First-principles data

Ru(0001) with 1 ML of H in fcc sites, surface Ru atom (bonded to 3 H and 9 Ru, and to P of the adsorbate; 0.3 Å above the adsorbate-free surface's top heavy atom) beside intact adsorbed PH3, coverage 0.99 × 10¹⁴ cm⁻²; r2SCAN on r2SCAN+rVV10 geometries; Q_Bader of Ru (ground state): 0.16 e; Bader charge on Ru in the core-hole state, including the charge of the hole: -0.15 e
gaseous tricarbonyl(1,3-cyclohexadiene)ruthenium (Ru(chd)(CO)3), Ru atom (bonded to 7 C), in the isolated-molecule limit; r2SCAN on r2SCAN+rVV10 geometries; Q_Bader of Ru (ground state): 0.72 e; Bader charge on Ru in the core-hole state, including the charge of the hole: 0.35 e
pristine Co(0001), Ru atom (in C10H9Ru; bonded to 10 C) of reacted RuCp2 (split into C10H9Ru (on Co) and H (on Co)), coverage 1.19 × 10¹⁴ cm⁻²; r2SCAN on r2SCAN+rVV10 geometries (remark: other products may be lower); Q_Bader of Ru (ground state): 0.62 e; Bader charge on Ru in the core-hole state, including the charge of the hole: 0.36 e; extra electrons in the adsorbate's Bader volumes with the core hole relative to the ground state (overestimate of charge transfer): 0.68
ruthenium interstitial in amorphous SiOCN with 11% hydrogen, in the 0 charge state, mean over the most stable site of each cell; r²SCAN (remark: the glass is a bond-switching model); net atomic charge of Ru from Bader analysis: -0.15 e; total spin magnetic moment: 0.7 μB
an extra Ru atom in amorphous sp²-bonded BN, charge +1, mean over cells; r²SCAN (remark: the glass is a bond-switching model); Bader charge of Ru at the start of migration: 0.64 e; net spin moment at the start of migration: 1 μB; first-neighbor distance of Ru at the starting point of the migration path: 2.06 Å; E_strain of the glass (initial state of migration): -2.42 eV
bare RuAl(110), surface Ru atom (bonded to 6 Al and 4 Ru, and to Si and I of the adsorbate; 0.3 Å above the adsorbate-free surface's top heavy atom) beside reacted SiI4 (split into ISi (on Ru) and 3 × I (on Ru)), coverage 1.00 per nm²; r2SCAN on r2SCAN+rVV10 geometries (remark: other products may be lower); Q_Bader of Ru (ground state): -1.67 e; Bader charge on Ru in the core-hole state, including the charge of the hole: -1.53 e
Ru(0001)/a-SiO2/Ru(0001) MIM structure with 1.1 added oxygen atoms per nm², Ru atom (bonded to 1 Si at 2.34 Å and 9 Ru at 2.54 to 2.74 Å; in the electrode's outer plane) in a stack; r²SCAN (remark: one small model of the interface); topological (Bader) charge of Ru in the ground state: -0.26 e
cubic ZrC in Fm-3m, no. 225, interstitial Ru diffusion; r²SCAN; QTAIM charge of Ru in the ground-state configuration: 0.09 e; μ(Ru) in the lowest-energy state: 0.0 μB; ΔV_rel (ground state): 23.8 Å3; shortest Ru-C distance in the lowest-energy state: 1.96 Å; shortest Ru-Zr distance in the lowest-energy state: 2.17 Å
hexagonal HfB2 in P6/mmm, no. 191, Ru incorporated on the Hf sublattice; r²SCAN; q_Bader(Ru): 0.21 e; magnetic moment on the Ru atom: 0.49 μB; trace of the relaxation volume tensor: -3.3 Å3; minimum Ru-B distance: 2.50 Å; minimum Ru-Hf distance: 3.12 Å
excess Ru atom in non-crystalline Ta75Si25, relaxation started from the biggest holes in the network, averaged over sites; r²SCAN (remark: a learned potential made the glass); q_Bader(Ru) at the lowest-barrier saddle point: -1.30 e; Bader volume of Ru at the saddle point of the lowest-barrier hop: 18.8 Å3; magnetic moment of Ru at the saddle point of the lowest-barrier hop: 0.0 μB; d_min(Ru–X), X = any atom, at the lowest-energy-barrier saddle point: 2.38 Å
hexagonal WC in P-6m2, no. 187, vacancy-mediated migration of Ru, replacing tungsten, with a tungsten-site vacancy as its partner; r²SCAN; QTAIM charge of Ru in the ground-state configuration: 0.58 e; μ(Ru) in the lowest-energy state: 0.0 μB; ΔV_rel (ground state): -3.7 Å3; shortest Ru-C distance in the lowest-energy state: 2.21 Å
an extra Ru atom in borophosphosilicate glass with three B and two P to 14 Si, charge +1, mean over cells; r²SCAN (remark: the glass is a bond-switching model); Bader charge of Ru at the start of migration: 0.81 e; net spin moment at the start of migration: 3 μB; first-neighbor distance of Ru at the starting point of the migration path: 2.20 Å; E_strain of the glass (initial state of migration): 0.33 eV
tetragonal Ti2CN in I4_1/amd, no. 141, Ru incorporated on the N sublattice, ordered alloy; r²SCAN; q_Bader(Ru): -0.94 e; magnetic moment on the Ru atom: 0.0 μB; trace of the relaxation volume tensor: 15.8 Å3; minimum Ru-Ti distance: 2.16 Å; minimum Ru-C distance: 2.35 Å; minimum Ru-N distance: 2.56 Å
single Ru atom on freestanding pristine monolayer HfSe2 in the 1T phase, relaxed adsorption geometry; r2SCAN+rVV10; net atomic charge of Ru from Bader analysis: 0.00 e; Hirshfeld moment on Ru: 1.53 μB; total spin magnetic moment: 2 μB; shortest Ru-Se distance: 2.42 Å; shortest Ru-Hf distance: 2.88 Å
hexagonal TiB2 in P6/mmm, no. 191, Ru incorporated on the Ti sublattice; r²SCAN; q_Bader(Ru): 0.27 e; magnetic moment on the Ru atom: 0.0 μB; trace of the relaxation volume tensor: -0.2 Å3; minimum Ru-B distance: 2.39 Å; minimum Ru-Ti distance: 3.03 Å
cubic HfN in Fm-3m, no. 225, Ru incorporated on the N sublattice; r²SCAN; q_Bader(Ru): -2.01 e; magnetic moment on the Ru atom: 0.0 μB; trace of the relaxation volume tensor: 15.9 Å3; minimum Ru-Hf distance: 2.42 Å
orthorhombic Mo2C in Pbcn, no. 60, interstitial Ru diffusion, b > c > a; r²SCAN; net Bader charge of the Ru atom in the transition state: -0.29 e; magnetic moment of Ru at the transition state: 0.0 μB; relaxation volume at the saddle point: 15.6 Å3; minimum Ru-C distance at the transition state: 2.21 Å; minimum Ru-Mo distance at the transition state: 2.27 Å
excess Ru atom in non-crystalline LaAlO3, charge: 0, configurational average over supercells; r²SCAN (remark: a learned potential made the glass); Bader charge of Ru at the start of migration: 0.21 e; net spin moment at the start of migration: 0 μB; first-neighbor distance of Ru at the starting point of the migration path: 2.10 Å; E_strain of the glass (initial state of migration): 1.25 eV
substitutional Ru on the Ir site in amorphous Ir45Ta55, averaged over sites; r²SCAN (remark: a learned potential made the glass); net atomic charge of Ru from Bader analysis: -0.76 e; volume of the Bader basin of Ru: 16.8 Å3; local magnetic moment of Ru: 0.0 μB; shortest Ru–X distance (X = any atom): 2.59 Å
hydroxylated (-111) surface of monoclinic HfO2 with 2.3 terminal and 2.3 bridging OH groups per nm², Ru atom (in C7H9Ru; bonded to 5 C, and to 3 O and Hf of the surface) of the adsorbed product of the step O-H* + Ru(EtCp)2 → O-Ru(EtCp)* + EtCpH, coverage 0.76 × 10¹⁴ cm⁻²; r2SCAN on r2SCAN+rVV10 geometries (remark: the product may have lower forms); Q_Bader of Ru (ground state): 0.71 e; Bader charge on Ru in the core-hole state, including the charge of the hole: 0.54 e; extra electrons in the adsorbate's Bader volumes with the core hole relative to the ground state (overestimate of charge transfer): 0.46
an extra Ru atom in amorphous Zn2SiO4, charge +2, mean over cells; r²SCAN (remark: a learned potential made the glass); Bader charge of Ru at the start of migration: 1.19 e; net spin moment at the start of migration: 2 μB; first-neighbor distance of Ru at the starting point of the migration path: 1.99 Å; E_strain of the glass (initial state of migration): 3.89 eV
cubic Nb in Im-3m, no. 229, vacancy-mediated migration of Ru, replacing niobium, with a niobium-site vacancy as its partner; r²SCAN; net Bader charge of the Ru atom in the transition state: -1.18 e; magnetic moment of Ru at the transition state: 0.0 μB; relaxation volume at the saddle point: -12.2 Å3; minimum Ru-Nb distance at the transition state: 2.73 Å
an extra Ru atom in organosilicate glass (SiCOH) with one methyl group to each Si, charge 0, mean over cells; r²SCAN (remark: the glass is a bond-switching model; a saddle is unconfirmed; an electronic state is unsure); q_Bader(Ru) at the migration saddle: 0.24 e; net spin moment at the transition state of migration: 0.7 μB; d_min(Ru–X), X = any atom, migration saddle point: 1.77 Å; distortion energy of the amorphous matrix at the saddle point for migration: 7.32 eV
cubic CoSi2 in Fm-3m, no. 225, Ru incorporated on the Si sublattice; r²SCAN; q_Bader(Ru): -0.09 e; magnetic moment on the Ru atom: 0.0 μB; trace of the relaxation volume tensor: 3.2 Å3; minimum Ru-Co distance: 2.30 Å; minimum Ru-Si distance: 2.68 Å